Simulation summary

Formula  Symmetry  Theory  Result  expt.
orthorhombic CeBeSc2N4  Cmcm  r²SCAN shifted to the HSE06 gap  refractive index along the a axis at 589 nm 4.04; refractive index along the b axis at 589 nm 4.13; real part of the refractive index for E ∥ c at 589 nm 4.02  -
paralaurionite (lead chloride hydroxide)  -  r²SCAN+rVV10  shear modulus 14.8 GPa; modulus of elasticity 39.4 GPa; Poisson ratio (ν) 0.33; volumetric mass density 6.25 g/cm³; bulk modulus under hydrostatic loading 36.9 GPa; universal anisotropy index A^U 0.46  density 6.05 g/cm³ (paralaurionite, single crystal, 288 K, specific gravity)
monoclinic Rb2PbCeO4  P2/m  r2SCAN  effective electron mass in the b direction 8.9 m₀; effective mass of electrons along the crystallographic a axis 22 m₀  -
rhombohedral Ag12ZnAl6  R-3  r2SCAN  unscreened plasma frequency 5.67 eV; root mean square (RMS) electron velocity on the Fermi surface 9.27 ×10⁵ m/s; figure of merit ρ_0λ 14.8 ×10⁻¹⁶ Ω m²; minimum unscreened plasma frequency 5.38 eV; ω_p,max 6.21 eV; resistivity–mean free path product along the best axis 12.3 ×10⁻¹⁶ Ω m²  -
NaBiMgSe3  P21/m  r²SCAN+rVV10  shortest Mg–Se bond length 2.70 Å; shortest Bi–Se bond length 2.89 Å; shortest Na–Se bond length 2.93 Å  -
rhombohedral Li2AgAlF6  R3  r²SCAN shifted to the HSE06 gap  refractive index n (λ → ∞) 1.46; high-frequency relative permittivity 2.12; refractive index n (λ = 589 nm) 1.46; birefringence in the long-wavelength limit 0.001; birefringence (λ = 589 nm) 0.001; Abbe value 91  -
triclinic MgC20N2F28  P-1  r²SCAN+rVV10  convex hull distance ΔE_hull 309 meV/atom; cohesive energy (E_coh) 4.95 eV per atom; volumetric mass density 2.39 g/cm³  -
tetragonal RbMnAs  P4/nmm  r²SCAN+rVV10  shear modulus 18.5 GPa; modulus of elasticity 45.5 GPa; Poisson ratio (ν) 0.23; volumetric mass density 4.58 g/cm³; bulk modulus under hydrostatic loading 27.1 GPa; universal anisotropy index A^U 1.4  -